First-principles data

When an O atom (of a hydroxyl; neighbours Ga at 1.94 Å (which has 4 O), Zn at 2.06 Å (4 O); H at 0.972 Å; 0.97 Å from the defect) at interstitial H (charge +1; as a hydroxyl; nearest metals Ga at 2.4 Å, Zn at 2.7 Å, Zn at 2.8 Å, Zn at 2.9 Å and Ga at 3.0 Å) in a-InGaZnO (In:Ga:Zn = 3:1:1) is calculated with r²SCAN ΔSCF (remark: a learned potential made the glass; without the cell's charged background, about 0.2 eV higher per unit of positive charge), the core-level O 1s binding-energy shift (relative to its element's mean in the defect-free film) is 1.87 eV.

We ran HSE06 ΔSCF on r²SCAN geometries on an O atom (neighbours Ga at 1.90 Å (which has 4 O), Ga at 1.95 Å (4 O), Zn at 2.09 Å (4 O), In at 2.31 Å (4 O); 2.86 Å from the defect) at an O vacancy (charge +2; the missing O was bonded to 1 In and 2 Ga; nearest metals In at 2.1 Å, Ga at 2.6 Å, Ga at 2.6 Å, In at 3.3 Å and Zn at 3.4 Å) in low-density amorphous InGaZnO$_{4}$ (5.53 g/cm³) (remark: not checked against measurements; a learned potential made the glass; without the cell's charged background, about 0.2 eV higher per unit of positive charge) and found that its core-level O 1s binding-energy shift (relative to its element's mean in the defect-free film) is 1.51 eV.